| Crystal | Symmetry | Case | Functional | Remark | Result |
|---|---|---|---|---|---|
| Al2Co | P-3m1, #164 | alternating spin-up and spin-down (0001) planes | LDA | - | mass density 4.807 g/cm^3; average nearest-neighbor distance ⟨dNN⟩ 2.400 Å |
| B2NP | P-6m2 | - | rev-vdW-DF2 | - | mean atomic volume 12.2 Å³/atom |
| rhombohedral cesium germanium tribromide | - | - | PBEsol+D3 | doubtful: this method may have relaxed the cell to another structure than the given one | mean atomic volume 32.6 Å³/atom |
| PbZn4S5 | I-4m2 | - | LDA | - | min. optical phonon freq. at Γ (imag. as negative) -25.79 cm-1 |
| GeSiN2O | Cc, #9 | +1% biaxial strain parallel to (100) | PET-OMAD-S (machine-learned potential) | - | mean atomic volume 13.1 Å³/atom |
| GaInNi8La2 | P-6m2, #187 | - | MACE-MPA-0 (machine-learned potential) | without LO-TO splitting | highest Γ-point phonon frequency 293 cm-1 |
| Mg2SbSe2 | P63/mmc, #194 | - | r²SCAN+D4 | - | mean atomic volume 25.2 Å³/atom |
| Ga2B2N3As | Pmm2, #25 | P = 1 GPa | rVV10 | - | longest B–X distance (X = first-shell neighbor) 1.696 Å; volumetric strain -3.407 % |